DFT results

Compound & Symmetry & System & Method & Mean electron mass [electron masses] \\
\hline
monoclinic ordered Ga0.6In0.2Al0.2N & Cm & - & DFT (PBE) & 0.30 \\
monoclinic ordered Sc0.5In0.25Al0.25N & P2/m & - & PW91 & 0.52 \\
tetragonal Al2S2Te & I41md & same cell size and shape as Ga2S2Te & DFT (PBEsol) & 0.41 \\
RbLiTa2O6 & R32 & - & DFT (PBEsol) & 0.46 \\
trigonal ordered ZnS0.5Se0.5 & P3m1 & - & DFT-LDA & 0.13 \\
matlockite (PbFCl) & P4/nmm & (001) biaxial strain, ε = -1.5% & DFT-LDA & 0.45 \\
trigonal TiSi5C6 & P3m1 & - & DFT (PBEsol) & 0.52 \\
orthorhombic CdZn2Te3 & C2221 & - & DFT (PBE) & 0.07 \\
orthorhombic CdTiO2Cl2 & Pmm2 & - & vdW-DF-cx & 0.99 \\
cubic SbNa3 & Fm-3m & - & DFT (PBE) & 0.04 \\
In4SeS3 & P1 & - & r²SCAN+D4 & 0.30 \\
SrCaHf2O6 & I-42m & -2.4% biaxial strain in the (001) plane & r2SCAN meta-GGA & 0.94 \\